DFT results

formula	case	theory	unit-cell edge length a [Å]	lattice parameter c [Å]	average distance from the impurity site to the 4 nearest atoms [Å]	relative variation of the volume per atom [%]
chalcopyrite CuBS2	zinc replacing copper (Zn_Cu), 6.25% Zn	DFT-r2SCAN	4.991	9.058	2.306	0.315